First-principles data

LAK on r2SCAN geometries predicts that an O atom (bonded to 2 In and 1 Ga; 3.90 Å from the defect) at interstitial H (charge -1; as H on metal; nearest metals Ga at 1.5 Å, Ga at 2.7 Å, Ga at 2.8 Å, Ga at 3.2 Å and Zn at 3.3 Å) in low-density amorphous InGaZnO₄ (5.53 g/cm³) (remark: such values missed their lab check; a learned potential made the glass; usually not the lowest form at this charge; includes a lasting rearrangement of the glass) has a C_Q(¹⁷O) of 5.06 MHz.
r2SCAN with semicore states gives an O atom (bonded to 1 Ga and 2 Zn at 1.82 to 2.00 Å) in a-GaZnO (Ga:Zn = 1:1) (defect-free, quenched sample 8) (remark: such values missed their lab check; a learned potential made the glass) a C_Q(¹⁷O) of 5.50 MHz.
HSE06 on r2SCAN geometries gives an O atom (bonded to 2 Ga; 2.21 Å from the defect) at an O vacancy (charge +2; the missing O was bonded to 2 Ga and 1 Zn; nearest metals Zn at 2.2 Å, Ga at 2.7 Å, Ga at 3.3 Å, Ga at 3.5 Å and Zn at 3.5 Å) in a-GaZnO (Ga:Zn = 2:1) (remark: such values missed their lab check; a learned potential made the glass) a C_Q(¹⁷O) of 4.97 MHz.
r²SCAN predicts that an O atom (bonded to 3 Ga; 3.20 Å from the defect) at interstitial H (charge +1; as a hydroxyl; nearest metals Ga at 2.5 Å, Ga at 2.5 Å, Ga at 3.3 Å, Zn at 3.4 Å and Ga at 3.5 Å) in amorphous mixed oxide of indium, gallium and zinc in the atomic proportions 1:3:2 (remark: such values missed their lab check; a learned potential made the glass) has a C_Q(¹⁷O) of 5.88 MHz and an EFG asymmetry parameter η of 0.29.
HSE06 on r2SCAN geometries gives an O atom (bonded to 2 In and 1 Ga; 2.98 Å from the defect) at an O vacancy (charge +2; the missing O was bonded to 1 In and 2 Ga; nearest metals Ga at 1.7 Å, Ga at 2.0 Å, In at 2.5 Å, Ga at 3.0 Å and Ga at 3.0 Å) in amorphous In-Ga oxide (In:Ga = 1:2) (remark: such values missed their lab check; a learned potential made the glass) a C_Q(¹⁷O) of 5.32 MHz.
HSE06 on r2SCAN geometries gives an O atom (bonded to 3 In and 1 Ga; 3.68 Å from the defect) at interstitial H (charge -1; as a hydroxyl; nearest metals Ga at 2.4 Å, In at 2.5 Å, In at 2.7 Å, In at 2.9 Å and In at 3.0 Å) in a-InGaO (In:Ga = 2:1) (remark: such values missed their lab check; a learned potential made the glass; the structure isn't a minimum in HSE06; it may ionize in a larger cell; metals trap two of the electrons, and in HSE06 such forms are almost never as stable as charge +1) a C_Q(¹⁷O) of 2.14 MHz.
HSE06 on r2SCAN geometries predicts that an O atom (bonded to 3 Ga; 4.00 Å from the defect) at an O vacancy holding one H (charge +1; as H on metal; the missing O was bonded to 4 Ga; nearest metals Ga at 1.9 Å, Ga at 2.2 Å, Ga at 2.3 Å, Ga at 2.5 Å and Ga at 3.3 Å) in a-InGaO (In:Ga = 1:5) (remark: such values missed their lab check; a learned potential made the glass) has a C_Q(¹⁷O) of 2.84 MHz.
HSE06 on r2SCAN geometries predicts that an O atom (bonded to 1 In, 1 Ga and 1 Zn; 3.91 Å from the defect) at an O vacancy with one H 4.8 Å away (charge -1; as H on metal; the missing O was bonded to 1 In and 2 Zn; the metals nearest to the vacant site are In at 1.4 Å, Zn at 2.0 Å, Zn at 2.5 Å, Zn at 3.1 Å and Zn at 3.3 Å) in amorphous mixed oxide of indium, gallium and zinc in the atomic proportions 1:1:2 (remark: such values missed their lab check; a learned potential made the glass; metals trap two of the electrons, and in HSE06 such forms are almost never as stable as charge +1) has a C_Q(¹⁷O) of 5.55 MHz.
r²SCAN predicts that an O atom (bonded to 1 In, 1 Ga and 2 Zn; 3.11 Å from the defect) at interstitial H (charge -1; as H on metal; nearest metals Zn at 1.6 Å, Zn at 1.7 Å, In at 2.9 Å, In at 2.9 Å and Zn at 3.0 Å) in amorphous mixed oxide of indium, gallium and zinc in the atomic proportions 1:1:4 (remark: such values missed their lab check; a learned potential made the glass; usually not the lowest form at this charge) has a C_Q(¹⁷O) of 2.16 MHz and an EFG asymmetry parameter η of 0.81.
r²SCAN gives an O atom (bonded to 3 In; 3.60 Å from the defect) at an O vacancy (charge 0; the missing O was bonded to 3 In and 1 Zn; nearest metals Zn at 1.6 Å, In at 2.0 Å, In at 2.0 Å, In at 2.9 Å and In at 3.1 Å) in a-InZnO (In:Zn = 1:1) (remark: such values missed their lab check; a learned potential made the glass) a C_Q(¹⁷O) of 4.47 MHz and an EFG asymmetry parameter η of 0.33.
HSE06 on r2SCAN geometries predicts that an O atom (bonded to 4 In; 3.10 Å from the defect) at an O vacancy (charge +2; the missing O was bonded to 3 In; nearest metals In at 2.2 Å, In at 2.3 Å, In at 2.4 Å, Ga at 3.6 Å and Ga at 3.8 Å) in amorphous In-Ga oxide (In:Ga = 3:1) (remark: such values missed their lab check; a learned potential made the glass; includes a lasting rearrangement of the glass) has a C_Q(¹⁷O) of -1.03 MHz.
LAK on r2SCAN geometries gives an O atom (bonded to 3 Ga at 1.81 to 1.88 Å) (the lower in coupling of 2 such) in amorphous Ga-Zn oxide (Ga:Zn = 5:1) (defect-free, quenched sample 5) (remark: such values missed their lab check; a learned potential made the glass) a C_Q(¹⁷O) of 4.43 MHz.
r²SCAN gives an O atom (bonded to 1 In and 3 Zn; 2.96 Å from the defect) at an O vacancy (charge 0; the missing O was bonded to 2 In and 2 Zn; nearest metals In at 1.7 Å, Zn at 1.9 Å, Zn at 2.1 Å, In at 2.9 Å and Zn at 3.2 Å) in amorphous In-Zn oxide (In:Zn = 1:5) (remark: such values missed their lab check; a learned potential made the glass; it may ionize in a larger cell) a C_Q(¹⁷O) of -3.28 MHz and an EFG asymmetry parameter η of 0.71.
r2SCAN with semicore states gives an O atom (bonded to 1 In and 3 Ga at 1.84 to 2.50 Å) in amorphous mixed oxide of indium, gallium and zinc in the atomic proportions 1:4:1 (defect-free, quenched sample 5) (remark: such values missed their lab check; a learned potential made the glass) a C_Q(¹⁷O) of 2.87 MHz.
r²SCAN predicts that an O atom (bonded to 2 In and 1 Ga; 3.60 Å from the defect) at interstitial H (charge -1; as H on metal; nearest metals In at 1.8 Å, In at 1.9 Å, In at 3.1 Å, In at 3.3 Å and Ga at 3.4 Å) in amorphous mixed oxide of indium, gallium and zinc in the atomic proportions 3:1:1 (remark: such values missed their lab check; a learned potential made the glass; usually not the lowest form at this charge) has a C_Q(¹⁷O) of 4.16 MHz and an EFG asymmetry parameter η of 0.31.
r²SCAN predicts that an O atom (bonded to 2 In and 2 Zn; 2.87 Å from the defect) at an O vacancy (charge +2; the missing O was bonded to 2 In and 2 Zn; nearest metals Zn at 2.2 Å, In at 2.5 Å, In at 2.6 Å, Zn at 2.7 Å and Zn at 3.1 Å) in amorphous In-Zn oxide (In:Zn = 1:2) (remark: such values missed their lab check; a learned potential made the glass) has a C_Q(¹⁷O) of 5.34 MHz and an EFG asymmetry parameter η of 0.13.
HSE06 on r2SCAN geometries gives an O atom (of a hydroxyl; neighbours In at 2.16 Å (which has 6 O), In at 2.22 Å (5 O), Zn at 2.28 Å (5 O); H at 0.964 Å; 0.96 Å from the defect) at interstitial H (charge +1; as a hydroxyl; nearest metals In at 2.7 Å, In at 2.8 Å, Zn at 2.8 Å, Zn at 2.8 Å and Ga at 3.1 Å) in amorphous mixed oxide of indium, gallium and zinc in the atomic proportions 2:1:3 (remark: such values missed their lab check; a learned potential made the glass; includes a lasting rearrangement of the glass) a C_Q(¹⁷O) of -6.82 MHz and an EFG asymmetry parameter η of 0.44.
HSE06 on r2SCAN geometries predicts that an O atom (bonded to 2 In and 1 Ga; 3.31 Å from the defect) at an O vacancy holding one H (charge -1; as H on metal; the missing O was bonded to 2 In and 1 Ga; nearest metals Ga at 1.7 Å, In at 1.8 Å, In at 2.2 Å, Ga at 3.1 Å and Ga at 3.4 Å) in amorphous mixed oxide of indium, gallium and zinc in the atomic proportions 3:2:1 (remark: such values missed their lab check; a learned potential made the glass; it may ionize in a larger cell; metals trap two of the electrons, and in HSE06 such forms are almost never as stable as charge +1) has a C_Q(¹⁷O) of 5.83 MHz.
HSE06 on r2SCAN geometries predicts that an O atom (bonded to 3 Zn; 3.95 Å from the defect) at an O vacancy (charge +2; the missing O was bonded to 1 Ga and 2 Zn; nearest metals Zn at 2.4 Å, Ga at 2.4 Å, Zn at 3.0 Å, Zn at 3.2 Å and Zn at 3.5 Å) in amorphous Ga-Zn oxide (Ga:Zn = 1:2) (remark: such values missed their lab check; a learned potential made the glass) has a C_Q(¹⁷O) of 4.62 MHz.
LAK on r2SCAN geometries predicts that an O atom (bonded to 4 In at 2.07 to 2.36 Å) (the higher in coupling of 2 such) in amorphous In-Zn oxide (In:Zn = 5:1) (defect-free, quenched sample 3) (remark: such values missed their lab check; a learned potential made the glass; the sign means little, as η is near 1) has a C_Q(¹⁷O) of 2.12 MHz.
r²SCAN gives an O atom (neighbours Ga at 1.84 Å (which has 4 O), Ga at 1.88 Å (4 O), Ga at 1.97 Å (3 O); 3.52 Å from the defect) at an O vacancy (charge 0; the missing O was bonded to 1 Ga and 3 Zn; nearest metals Ga at 1.6 Å, Zn at 1.7 Å, Zn at 2.6 Å, Zn at 2.8 Å and Ga at 3.2 Å) in a-GaZnO (Ga:Zn = 1:5) (remark: such values missed their lab check; a learned potential made the glass) a C_Q(¹⁷O) of 4.64 MHz and an EFG asymmetry parameter η of 0.32.
LAK on r2SCAN geometries gives an O atom (bonded to 1 In and 2 Ga; 2.31 Å from the defect) at an O vacancy (charge 0; the missing O was bonded to 2 In and 2 Ga; nearest metals Ga at 1.3 Å, In at 1.9 Å, In at 2.2 Å, Ga at 2.6 Å and Ga at 3.6 Å) in amorphous In-Ga oxide (In:Ga = 1:1) (remark: such values missed their lab check; a learned potential made the glass) a C_Q(¹⁷O) of 5.11 MHz.
HSE06 on r2SCAN geometries predicts that an O atom (bonded to 3 In; 3.69 Å from the defect) at an O vacancy (charge +2; the missing O was bonded to 2 In and 1 Ga; nearest metals In at 1.7 Å, Ga at 2.1 Å, In at 2.5 Å, Ga at 2.8 Å and Zn at 3.0 Å) in amorphous mixed oxide of indium, gallium and zinc in the atomic proportions 2:3:1 (remark: such values missed their lab check; a learned potential made the glass; includes a lasting rearrangement of the glass) has a C_Q(¹⁷O) of 5.80 MHz.
r²SCAN gives an O atom (bonded to 3 In and 1 Zn; 3.57 Å from the defect) at an O vacancy holding one H (charge +1; as H on metal; the missing O was bonded to 3 In and 1 Ga; nearest metals Ga at 1.7 Å, In at 2.4 Å, In at 2.4 Å, In at 2.8 Å and Zn at 3.5 Å) in amorphous mixed oxide of indium, gallium and zinc in the atomic proportions 5:1:6 (remark: such values missed their lab check; a learned potential made the glass; the sign means little, as η is near 1) a C_Q(¹⁷O) of -2.39 MHz and an EFG asymmetry parameter η of 0.95.
r²SCAN predicts that an O atom (bonded to 2 In and 1 Zn; to 3 In and 1 Zn without the defect; 3.88 Å from the defect) at interstitial H (charge -1; as a hydroxyl; nearest metals Zn at 2.4 Å, In at 2.6 Å, In at 2.7 Å, In at 3.0 Å and In at 3.3 Å) in amorphous In-Ga-Zn oxide (In:Ga:Zn = 4:1:1) (remark: such values missed their lab check; a learned potential made the glass; metals trap two of the electrons, and in HSE06 such forms are almost never as stable as charge +1; includes a lasting rearrangement of the glass; the sign means little, as η is near 1) has a C_Q(¹⁷O) of 4.30 MHz and an EFG asymmetry parameter η of 0.97.
r²SCAN gives an O atom (bonded to 3 In; 3.88 Å from the defect) at interstitial H (charge -1; as a hydroxyl; nearest metals In at 2.6 Å, In at 2.6 Å, In at 2.7 Å, In at 2.8 Å and In at 3.1 Å) in amorphous mixed oxide of indium, gallium and zinc in the atomic proportions 10:1:1 (remark: such values missed their lab check; a learned potential made the glass; it may ionize in a larger cell; metals trap two of the electrons, and in HSE06 such forms are almost never as stable as charge +1) a C_Q(¹⁷O) of 4.71 MHz and an EFG asymmetry parameter η of 0.15.
HSE06 on r2SCAN geometries gives an O atom (bonded to 3 Ga; 3.65 Å from the defect) at interstitial H (charge -1; as a hydroxyl; nearest metals Ga at 2.5 Å, Ga at 2.5 Å, Ga at 2.7 Å, Ga at 3.2 Å and Ga at 3.2 Å) in amorphous form of Ga₂O₃ (remark: such values missed their lab check; a learned potential made the glass; metals trap two of the electrons) a C_Q(¹⁷O) of 5.38 MHz.
r²SCAN predicts that an O atom (bonded to 3 In; 2.67 Å from the defect) at an O vacancy (charge 0; the missing O was bonded to 4 In; nearest metals In at 1.7 Å, In at 2.2 Å, In at 2.3 Å, In at 2.6 Å and In at 3.8 Å) in amorphous In2O3 (remark: such values missed their lab check; a learned potential made the glass; it may ionize in a larger cell; includes a lasting rearrangement of the glass) has a C_Q(¹⁷O) of -2.94 MHz and an EFG asymmetry parameter η of 0.27.
LAK on r2SCAN geometries predicts that an O atom (bonded to 3 In and 1 Zn; 3.34 Å from the defect) at an O vacancy (charge 0; the missing O was bonded to 3 In; nearest metals In at 1.9 Å, In at 2.0 Å, In at 2.5 Å, Zn at 3.0 Å and Zn at 3.1 Å) in a-InZnO (In:Zn = 2:1) (remark: such values missed their lab check; a learned potential made the glass) has a C_Q(¹⁷O) of 3.18 MHz.